## O/H-Ge(111) (one H atop every surface Ge, 0.8 O per nm²), 1.25 nm² surface cell
r2SCAN+rVV10 results
remark: from a provisional projection
mean ICOHP of the intact Ge–Ge back bonds before modification, for surface Ge bonded to 1 O of the added atoms: -5.29 eV
⟨ICOHP⟩ of intact Ge–Ge backbonds, after modification, surface Ge with 1 added O: -5.32 eV